amorphous phase of InGaZnO4 (270 K/ps quench), Zn atom (bonded to 4 O; 3.82 Å from the defect) at an O vacancy (charge +2; the missing O was bonded to 2 In and 1 Ga; nearest metals In at 2.6 Å, In at 2.6 Å, Zn at 2.8 Å, In at 2.9 Å and Ga at 3.1 Å)
functional: DFT-r2SCAN
remark: such values missed their lab check; a learned potential made the glass
electric quadrupole interaction constant C_Q(⁶⁷Zn): 42.9 MHz
quadrupolar asymmetry: 0.42